{"formula": "LiF (100)", "case": "reaction Li* + en(g) → Li(en)* (en = ethylenediamine) at a top Li atom (originally bonded to 5 F), 1.18 nm² supercell", "xc": "ωB97M-V//r2SCAN+rVV10", "remark": "not checked against measurements", "reaction energy of the ligand's uptake [eV]": -0.72}
{"formula": "beta-Ga2O3", "sg": "C2/m", "case": "calcium–germanium defect pair (CaGa–GeGa), +1 charge state, spin-1/2, at Ga sites with 4 and 6 O neighbors at average distances of 1.84 and 2.00 Å respectively, near-C1 symmetry", "xc": "DD-PBE0 on HSE06 geometries", "net unpaired spin on all calcium atoms combined [electrons]": 0.00, "net unpaired spin on all gallium atoms combined [electrons]": -0.01, "net unpaired spin on all germanium atoms combined [electrons]": 0.00, "net unpaired spin on all oxygen atoms combined [electrons]": 1.02}
{"formula": "amorphous In-Zn-O with In:Zn = 1:3", "case": "nearest metal to an H on metal at an O vacancy holding two H (charge +2)", "xc": "r2SCAN", "remark": "such values missed their lab check; a learned potential made the glass", "mean absolute ⁶⁷Zn NQCC (C_Q) across 5 sites where that atom is Zn [MHz]": 15.8, "unsigned ⁶⁷Zn QCC (C_Q), min. over 5 Zn sites [MHz]": 10.8, "max abs(C_Q) of ⁶⁷Zn over 5 sites where the atom is Zn [MHz]": 24.4, "variability (1 SD) in the magnitude of the ⁶⁷Zn QCC (C_Q) across 5 Zn-occupied sites [MHz]": 5.3}
{"formula": "Si diffusion along the coincidence interface of Rh(111) with Si-terminated 3C-SiC(111)", "case": "matched at 4:3 surface cells, rotated by 30°, SiC strained by 0.7% and 0.7%", "xc": "RPBE", "remark": "the same calculation in r2SCAN missed its lab check; an idealized interface", "Em of the substitutional Si–Rh vacancy pair along [-101] [eV]": 0.85, "Em of the substitutional Si–Rh vacancy pair along [1-21] [eV]": 0.85, "energy barrier for Si interstitial or interstitialcy migration along [-101] [eV]": 1.04, "energy barrier for Si interstitial or interstitialcy migration along [1-21] [eV]": 1.04}
{"formula": "α-cristobalite SiO2(101) with 4.9 single silanols per nm²", "case": "band of the umbrella of CH3 bonded to N (6 modes per cell) at the reacting site after the step O-H* + Mo(NMe2)4 → O-Mo(NMe2)3* + HNMe2, 1.6 nm² cell", "xc": "r2SCAN+rVV10", "remark": "not checked against measurements; the product may have lower forms", "infrared intensity I⊥ (per cell, field perpendicular to the surface plane) [km/mol]": 1.7}
{"formula": "bilayer of BiTeBr (Te-Bi-Br from the bottom) in AbC AbC stacking", "case": "stacking written from the bottom layer up, anion sites capitalized", "xc": "HSE06-D3(BJ) on r2SCAN+rVV10 geometries", "remark": "not checked against measurements", "electrostatic potential difference (vacuum above minus vacuum below) [mV]": -1724.5}
{"formula": "amorphous In-Zn-O with In:Zn = 1:1", "case": "O atom (bonded to 3 In; 3.60 Å from the defect) at interstitial H (charge -1; as H on metal; nearest metals In at 1.8 Å, Zn at 2.6 Å, In at 3.1 Å, Zn at 3.1 Å and Zn at 3.1 Å)", "xc": "r2SCAN", "remark": "not checked against measurements; a learned potential made the glass; usually not the lowest form at this charge; without the cell's charged background, about 0.2 eV higher per unit of positive charge; with the core hole its sign may differ", "initial-state O 1s binding energy relative to the average for oxygen in the defect-free film [eV]": -0.23, "O 1s binding energy shift without final-state effects, relative to the same atom in the absence of the defect [eV]": 0.00}
{"formula": "hydroxylated α-Al2O3(0001), with 15.3 bridging OH per nm²", "case": "reaction O-H* + Zr(OMe)4 → O-Zr(OMe)3* + MeOH (first ligand exchange), 1.37 nm² cell", "xc": "r2SCAN+rVV10", "remark": "this method missed its lab check on barriers", "activation energy from the adsorbed state [eV]": 0.37, "relative energy of the TS (separated reactants = 0) [eV]": -1.71, "reverse activation barrier Ea,r with respect to the adsorbed products [eV]": 0.62, "overall kinetic barrier (largest E_later − E_earlier over all pairs of states, counting desorption) [eV]": 0.86}